{"formula": "hexagonal WC", "case": "magnesium-for-tungsten substitution, 2.78% Mg-doped", "xc": "r2SCAN+SOC", "DOS near E_F (about ±0.4 eV) [states/eV per atom]": 0.200}
{"formula": "orthorhombic AlGa2Au3", "sg": "Pmmn, no. 59", "xc": "GGA-PBEsol", "DOS near E_F (about ±0.4 eV) [states/eV per atom]": 0.288}
{"formula": "monoclinic Sc6Ge2PTe3", "sg": "C2/m, no. 12", "xc": "HISS", "DOS near E_F (about ±0.4 eV) [states/eV per atom]": 0.203}
{"formula": "trigonal SnTiScN", "sg": "P-3m1, no. 164", "xc": "HSE", "DOS near E_F (about ±0.4 eV) [states/eV per atom]": 0.382}
{"formula": "rhombohedral MoTa2HfC3", "sg": "R3m, no. 160", "case": "lead-for-tantalum substitution (site 1 of 2), substitution level 1/8", "xc": "HISS", "DOS near E_F (about ±0.4 eV) [states/eV per atom]": 0.119}
{"formula": "Y8GaAl2", "sg": "P-1", "xc": "r²SCAN", "DOS near E_F (about ±0.4 eV) [states/eV per atom]": 0.963}
{"formula": "Sn2Mo2S7Te", "sg": "Cm", "case": "W substituting for Mo, 1 in 6", "xc": "GAM", "DOS near E_F (about ±0.4 eV) [states/eV per atom]": 0.418}
{"formula": "Zr5NiSb3", "sg": "P63/mcm", "xc": "r2SCAN+SOC", "DOS near E_F (about ±0.4 eV) [states/eV per atom]": 0.624}
{"formula": "triclinic Nb2Ta4HfC7", "sg": "P-1, no. 2", "case": "neutral hydrogen at an interstitial site, 28 atoms per supercell", "xc": "HISS", "DOS near E_F (about ±0.4 eV) [states/eV per atom]": 0.213}
{"formula": "hexagonal W2Hf2C3Si", "sg": "P63/mmc, no. 194", "xc": "LAK", "DOS near E_F (about ±0.4 eV) [states/eV per atom]": 0.329}
{"formula": "tetragonal Nb4N5", "sg": "I4/m, no. 87", "case": "phosphorus-for-nitrogen substitution (5-fold site), substitution level 1/20", "xc": "HSE", "DOS near E_F (about ±0.4 eV) [states/eV per atom]": 0.176}
{"formula": "trigonal Al2Ta5ZrC4", "sg": "P-3m1, no. 164", "case": "hafnium-for-tantalum substitution (site 3 of 3), substitution level 1/20", "xc": "r2SCAN+SOC", "DOS near E_F (about ±0.4 eV) [states/eV per atom]": 0.259}